DFT results

With r2SCAN+rVV10, we obtain for a surface Ni atom (bonded to 4 Si, and to Si of the adsorbate; level with the adsorbate-free surface's top heavy atom) beside reacted SiCl2 (split into ClSi (on Ni and Si) and Cl (on Si)) on clean NiSi(010) surface (indexed in Pnma with b as the shortest axis) (coverage 0.89 per nm²) (remark: the thin slab distorts; the surface is metastable, as it has a lower form; other products may be lower) a shortest bond length Ni-Si of 2.24 Å, a longest bond length Ni-Si of 2.35 Å and a bond length Ni-Si (to the adsorbate) of 2.35 Å.